{"compound": "(32-53) twin boundary in WC-type WC", "method": "DFT (r2SCAN)", "minimum C-C distance [Å]": 1.45, "minimum C-W internuclear distance [Å]": 2.11, "minimum W-W distance [Å]": 2.55}